Relaxed structures from a DFT study of the reaction HI* → H* + I* on Si-terminated tetragonal WSi2(112) precovered with 14.5 F per nm²

They can include metastable forms and reference structures, such as a clean host or a free molecule. Learned potentials proposed many of the starting structures, and made any amorphous part.

A slab (F18Si60W24), relaxed in rev-vdW-DF2 with the first 48 atoms held:
102
Lattice="12.8777 0 0 -3.2607 9.6582 0 0 0 25" pbc="T T F"
Si 3.079 3.092 6
Si 9.518 3.092 6
Si -0.154 6.311 6
Si 6.285 6.311 6
Si 3.051 9.531 6
Si 9.49 9.531 6
Si 5.51 2.3 6.67
Si 11.949 2.3 6.67
Si 2.276 5.519 6.67
Si 8.715 5.519 6.67
Si -0.957 8.739 6.67
Si 5.482 8.739 6.67
W 1.479 1.485 7.322
W 7.918 1.485 7.322
W 4.685 4.705 7.322
W 11.124 4.705 7.322
W 1.451 7.924 7.322
W 7.89 7.924 7.322
Si 3.887 0.671 7.973
Si 10.326 0.671 7.973
Si 0.654 3.89 7.973
Si 7.093 3.89 7.973
Si 3.86 7.109 7.973
Si 10.299 7.109 7.973
Si 3.085 3.098 8.643
Si 9.524 3.098 8.643
Si -0.148 6.317 8.643
Si 6.29 6.317 8.643
Si 3.057 9.537 8.643
Si 9.496 9.537 8.643
W 5.493 2.283 9.294
W 11.932 2.283 9.294
W 2.26 5.503 9.294
W 8.699 5.503 9.294
W -0.973 8.722 9.294
W 5.465 8.722 9.294
Si 1.462 1.468 9.946
Si 7.901 1.468 9.946
Si 4.668 4.688 9.946
Si 11.107 4.688 9.946
Si 1.435 7.907 9.946
Si 7.874 7.907 9.946
Si 3.893 0.676 10.616
Si 10.332 0.676 10.616
Si 0.66 3.896 10.616
Si 7.099 3.896 10.616
Si 3.866 7.115 10.616
Si 10.304 7.115 10.616
W 3.075 3.071 11.238
W 9.467 9.54 11.225
W 9.527 3.073 11.299
W -0.165 6.318 11.266
W 6.286 6.313 11.264
W 3.049 9.527 11.274
Si 8.678 5.504 11.903
Si 5.491 2.288 11.962
Si 2.261 5.532 11.961
Si 11.975 2.227 12.104
Si -1.073 8.743 12.061
Si 5.475 8.675 12.063
Si 11.13 4.729 12.519
Si 7.916 7.976 12.501
Si 7.852 1.448 12.59
Si 1.505 1.514 12.585
Si 4.618 4.627 12.628
Si 1.446 7.919 12.626
W 3.948 0.672 13.145
W 10.223 7.024 13.136
W 3.848 7.095 13.127
W 7.153 3.94 13.17
W 0.697 4.021 13.199
W 10.348 0.691 13.349
Si 3.014 3.084 13.779
Si -0.313 6.329 13.84
Si 9.306 2.871 13.887
Si 5.994 6.101 13.861
Si 3.055 9.441 13.87
Si 8.82 5.41 14.556
Si 4.863 2.088 14.926
F 9.607 8.259 14.941
Si 8.424 0.316 15.041
F -0.363 3.32 15.006
F -0.353 9.412 14.997
F 6.168 3.114 15.084
F 10.072 3.87 15.065
F 2.953 6.196 15.097
Si 7.995 8.78 15.114
Si 11.833 1.771 15.154
Si 1.817 4.983 15.318
F 7.206 7.339 15.326
F 0.4 1.09 15.432
Si 0.065 7.9 15.568
F 8.151 1.58 16.036
F 8.616 5.496 16.15
F 5.148 8.781 16.131
F 1.458 8.251 16.259
F 2.572 4.019 16.371
F 0.823 5.674 16.418
F 4.585 1.792 16.465
F 11.182 2.045 16.583
F -1.013 7.686 16.706
F 8.082 9.137 16.67
